Computed values

Calculations on the gas-phase reaction CH2CCO → CH2C + CO with a collision-limit estimate on PBE0-D3(BJ) with Lindemann falloff (remark: not checked against measurements) yield a log k upper limit (base 10, k in s⁻¹) at 300 °C and 100 Pa N2 of -6.6. With ωB97M-V//ωB97X-D3(BJ), we obtain for gaseous Rh(acac)⁻ (anion of: (acetylacetonato)rhodium) (remark: a ground state's spin is unsure; spin-contaminated) a multiplicity of the most stable spin state of 2.